Calculated properties

RbNa2 (P-3m1) / AM05 (remark: doubtful: it includes the strain energy of another functional's geometry) / ΔH_mix from the Im-3m end members Rb and Na: 52.71 meV per atom